First-principles data

r2SCAN ΔSCF on r2SCAN+rVV10 geometries run on α-cristobalite SiO2(101) slab with single (Q3) silanols at a coverage of 4.9 nm⁻², Cl atom (in Cl2OV; bonded to V; one of 2 alike) of the adsorbed product of the step O-H* + VOCl3 → O-VOCl2* + HCl, surface concentration Γ = 0.61 nm⁻² (remark: not checked against measurements; the product may have lower forms) finished: ΔBE(Cl 2p3/2) vs. Cl bonded to V in VOCl3(g) = -0.69 eV, Cl 2p3/2 CLS in the initial-state approximation, relative to Cl bonded to V in isolated VOCl3 molecules = -0.08 eV, final-state term of ΔBE(Cl 2p3/2) vs. gas-phase VOCl3 (reference Cl bonded to V) = -0.61 eV
r2SCAN ΔSCF on r2SCAN+rVV10 geometries run on Ru(0001), with a quarter layer of O in hcp hollows (2×2), Cl atom (in Cl4Si2; bonded to Si, and to Ru of the surface; Cl-Si 2.13 Å, Cl-surface Ru 2.55 Å) of reacted Si2Cl6 (split into Cl4Si2 (on O and Ru) and 2 × Cl (on Ru)), coverage 0.99 per nm² (remark: not checked against measurements; other products may be lower) finished: ΔBE(Cl 2p3/2) vs. Cl bonded to Si in Si2Cl6(g) (adsorbate-free surface work function Φ added) = -1.74 eV, Cl 2p3/2 binding-energy shift excluding final-state relaxation, relative to Cl bound to Si in gaseous Si2Cl6 and aligned to the vacuum level by adding the adsorbate-free work function = 0.71 eV, final-state effect on the Cl 2p3/2 core-electron binding energy shift from Cl bonded to Si in gaseous Si2Cl6, with energy scales aligned by adding the adsorbate-free surface's work function = -2.45 eV
HSE06 ΔSCF on r2SCAN+rVV10 geometries run on a-Al2O3 (7.2 OH/nm²), Cl atom (bonded to Hf; accepting an H bond from O; Cl-Hf 2.47 Å; one of 2 alike) of intact adsorbed HfCl4, surface concentration Γ = 0.90 nm⁻² (remark: not checked against measurements; one small patch, and a learned potential made the glass; the surface is metastable, as it has a lower form; a bond of the surface opens) finished: ΔBE(Cl 2p3/2) vs. Cl bonded to Hf in HfCl4(g) = -3.26 eV
r2SCAN ΔSCF on r2SCAN+rVV10 geometries run on Si(100)-(2×1) with two H atoms per dimer, one at each end, Cl atom (bonded to Nb; Cl-Nb 2.33 Å; one of 4 alike) of intact adsorbed NbCl5, surface concentration Γ = 0.85 nm⁻² (remark: not checked against measurements; less sure, as electrons probably drifted into a level that the hole pulls down) finished: Cl 2p3/2 XPS peak shift on the binding-energy scale (zero at Cl bonded to Nb in gas-phase NbCl5, with its heavy neighbor 2.27 Å away) = -2.40 eV, final-state (screening) part of the Cl 2p3/2 shift (relative to Cl bonded to Nb in gaseous NbCl5, 2.27 Å from its heavy neighbour) = -1.46 eV